Computed values

Task: estimate the r²SCAN+rVV10 result for Zr(NMe2)4 adsorbed on α-cristobalite SiO2(101) with 4.9 single silanols per nm² (molecular adsorption, coverage 0.61 nm⁻²) (remark: at best metastable, as a reacted form is lower in r2SCAN+rVV10).
Answer: shortest bond from adsorbate Zr to surface H 2.71 Å, shortest hydrogen bond (O-H···N, from the surface's H to the acceptor) 1.69 Å, largest change in Zr-N bond length on adsorption 0.058 Å and largest change in C-N bond length on adsorption 0.018 Å